Simulation summary

Al2Ga2P3As in Amm2 by PBEsol => ΔH_mix relative to Ga₄P₃As (Amm2) and Al₄P₃As (Amm2) 4.087 meV/atom
Al₃GaP₃As in Amm2 by PBE => ΔH_mix relative to Ga₄P₃As (Amm2) and Al₄P₃As (Amm2) -2.927 meV/atom
AlGa₃P₃As in Amm2 by PET-OMat-S (machine-learned potential) => ΔH_mix relative to Ga₄P₃As (Amm2) and Al₄P₃As (Amm2) -3.286 meV/atom